Task: estimate the PBEsol result for hexagonal ThRuZnH2 (P6_3/mmc, hexagonal).
Answer: formation energy -0.42 eV per atom

Q: What does r2SCAN give for hexagonal Hf2WC3 (P6_3/mmc, hexagonal)?
A: The formation energy is -0.78 eV per atom.